Calculated properties

Calculations on CH3NC(CH3)NCH2* → CH3NC(CH3)NCH* + H* on Ru(0001) with optB88-vdW//rev-vdW-DF2 (remark: not checked against measurements) yield a reaction energy for separately adsorbed reactants and products of -0.07 eV.
Calculations on SiF2* → SiF* + F* on Mo(110) precovered with 10.7 O/nm² (1.12 nm² cell) with optB88-vdW//rev-vdW-DF2 (remark: not checked against measurements; the layer rearranges into a higher form than its reference, and a lower one may exist; the layer has a lower arrangement that the search missed) yield a reaction energy for separately adsorbed reactants and products of -0.30 eV.